DFT results

[r²SCAN with HSE06 band edges] tetragonal Ca4GeP4 [P42/nmc], Ge self-interstitial (Ge_i), in the growth environment that most promotes this defect (remark: further charges may be stable): defect formation energy at the valence band maximum (q = +4) = 0.15 eV, defect formation energy at the valence band maximum (q = +3) = 0.47 eV, defect formation energy at the valence band maximum (q = +2) = 1.04 eV, defect formation energy at the valence band maximum (q = +1) = 1.74 eV, defect formation energy at the valence band maximum (q = 0) = 2.52 eV